Calculated properties

Sn2MgCaSr2 [P-4m2], temperature: 300, doping: 20
functional: DFT-r2SCAN
complexity factor with 10²⁰ electrons per cm³ at 300 K: 2.2
ratio of the best axis's peak power factor with electrons at 300 K to the worst axis's at that doping: 1.8
complexity factor with 10²⁰ holes per cm³ at 300 K: 1.6
ratio of the best axis's peak power factor with holes at 300 K to the worst axis's at that doping: 31.3